DFT results

compound	symmetry	method	result
hexagonal Ti4SnBiN2	P-6m2	DFT (r2SCAN)	average partial charge on titanium by Bader partitioning 1.41 e; average partial charge on tin by Bader partitioning -0.90 e; average partial charge on bismuth by Bader partitioning -0.83 e; average partial charge on nitrogen by Bader partitioning -1.96 e
cubic YMgCuZn	F-43m	DFT (r2SCAN)	average partial charge on yttrium by Bader partitioning 1.49 e; average partial charge on magnesium by Bader partitioning 1.50 e; average partial charge on copper by Bader partitioning -1.53 e; average partial charge on zinc by Bader partitioning -1.46 e
tetragonal MnAl3	I4/mmm	DFT (r2SCAN)	average partial charge on manganese by Bader partitioning -0.80 e; average partial charge on aluminum by Bader partitioning 0.27 e
SrEr2O4	Pnma	DFT (r2SCAN)	average partial charge on strontium by Bader partitioning 1.57 e; average partial charge on erbium by Bader partitioning 2.14 e; average partial charge on oxygen by Bader partitioning -1.46 e
tetragonal ScZr2Ru	P4mm	DFT (r2SCAN)	average partial charge on scandium by Bader partitioning 1.37 e; average partial charge on zirconium by Bader partitioning 0.33 e; average partial charge on ruthenium by Bader partitioning -2.02 e
hexagonal Ca6IrTe2	P-62m	r2SCAN+rVV10	average partial charge on calcium by Bader partitioning 1.26 e; average partial charge on iridium by Bader partitioning -4.02 e; average partial charge on tellurium by Bader partitioning -1.78 e
tetragonal Sc4CoAl3	P4/mmm	DFT (r2SCAN)	average partial charge on scandium by Bader partitioning 1.34 e; average partial charge on cobalt by Bader partitioning -1.59 e; average partial charge on aluminum by Bader partitioning -1.25 e
tetragonal Cr2NiIr	P4/mmm	DFT (r2SCAN)	average partial charge on chromium by Bader partitioning 0.79 e; average partial charge on nickel by Bader partitioning -0.33 e; average partial charge on iridium by Bader partitioning -1.24 e
tetragonal TiNiPt2	I4/mmm	DFT (r2SCAN)	average partial charge on titanium by Bader partitioning 1.64 e; average partial charge on nickel by Bader partitioning 0.04 e; average partial charge on platinum by Bader partitioning -0.84 e
monoclinic WO2F	C2/c	r2SCAN+U	average partial charge on tungsten by Bader partitioning 2.99 e; average partial charge on oxygen by Bader partitioning -1.13 e; average partial charge on fluorine by Bader partitioning -0.73 e
tetragonal YNi4Sn2	I4/mcm	DFT (r2SCAN)	average partial charge on yttrium by Bader partitioning 1.68 e; average partial charge on nickel by Bader partitioning -0.47 e; average partial charge on tin by Bader partitioning 0.10 e
NaCHN4·H2O	Pmma	r2SCAN+rVV10	average partial charge on sodium by Bader partitioning 0.88 e; average partial charge on carbon by Bader partitioning 1.02 e; average partial charge on oxygen by Bader partitioning -1.30 e; average partial charge on nitrogen by Bader partitioning -0.50 e; average partial charge on hydrogen by Bader partitioning 0.46 e
SrAl2(P2O7)2	P-1	DFT (r2SCAN)	average partial charge on strontium by Bader partitioning 1.72 e; average partial charge on aluminum by Bader partitioning 2.63 e; average partial charge on phosphorus by Bader partitioning 3.90 e; average partial charge on oxygen by Bader partitioning -1.61 e
NbFe3Ni12	P4/mmm	DFT (r2SCAN)	average partial charge on niobium by Bader partitioning 1.27 e; average partial charge on iron by Bader partitioning 0.53 e; average partial charge on nickel by Bader partitioning -0.24 e
orthorhombic Y2ScCu4Ge2Si2	Immm	DFT (r2SCAN)	average partial charge on yttrium by Bader partitioning 1.66 e; average partial charge on scandium by Bader partitioning 1.57 e; average partial charge on copper by Bader partitioning -0.30 e; average partial charge on germanium by Bader partitioning -1.19 e; average partial charge on silicon by Bader partitioning -0.64 e
hexagonal YRhZn	P-62m	DFT (r2SCAN)	average partial charge on yttrium by Bader partitioning 1.65 e; average partial charge on rhodium by Bader partitioning -1.53 e; average partial charge on zinc by Bader partitioning -0.12 e
Mg6MnRh5	Cmmm	DFT (r2SCAN)	average partial charge on magnesium by Bader partitioning 1.57 e; average partial charge on manganese by Bader partitioning -0.11 e; average partial charge on rhodium by Bader partitioning -1.86 e
tetragonal YScAg2	P4/mmm	DFT (r2SCAN)	average partial charge on yttrium by Bader partitioning 1.61 e; average partial charge on scandium by Bader partitioning 1.52 e; average partial charge on silver by Bader partitioning -1.56 e
Sm9Ga4	I4/m	DFT (r2SCAN)	average partial charge on samarium by Bader partitioning 0.88 e; average partial charge on gallium by Bader partitioning -1.92 e
trigonal LiCdSBr	P3m1	r2SCAN+rVV10	average partial charge on lithium by Bader partitioning 0.89 e; average partial charge on cadmium by Bader partitioning 0.95 e; average partial charge on sulfur by Bader partitioning -1.04 e; average partial charge on bromine by Bader partitioning -0.80 e
rhombohedral KTlPb2Cl6	R3	r2SCAN+rVV10	average partial charge on potassium by Bader partitioning 0.87 e; average partial charge on thallium by Bader partitioning 0.76 e; average partial charge on lead by Bader partitioning 1.33 e; average partial charge on chlorine by Bader partitioning -0.72 e
monoclinic Cs3YAc2S6	C2/m	r2SCAN+rVV10	average partial charge on cesium by Bader partitioning 0.79 e; average partial charge on yttrium by Bader partitioning 2.05 e; average partial charge on actinium by Bader partitioning 2.06 e; average partial charge on sulfur by Bader partitioning -1.42 e
monoclinic K2LiBP2O8	P21/c	DFT (r2SCAN)	average partial charge on potassium by Bader partitioning 0.88 e; average partial charge on lithium by Bader partitioning 0.91 e; average partial charge on boron by Bader partitioning 2.46 e; average partial charge on phosphorus by Bader partitioning 3.87 e; average partial charge on oxygen by Bader partitioning -1.61 e
elpasolite Rb2NaAlF6	Fm-3m	DFT (r2SCAN)	average partial charge on rubidium by Bader partitioning 0.90 e; average partial charge on sodium by Bader partitioning 0.91 e; average partial charge on aluminum by Bader partitioning 2.63 e; average partial charge on fluorine by Bader partitioning -0.89 e